Calculated properties

Crystal; Symmetry; Case; Method; Distance from H to its nearest atom (in the bulk) [Å]; Löwdin charge of H (in the bulk) [e]
Mo; #229; H interstitial at a ⟨100⟩ edge dislocation, b = ⟨100⟩, ξ ∥ ⟨011⟩, (011) glide plane, defect repeated periodically every 8.9 Å along the line; PBEsol; 1.82; -0.13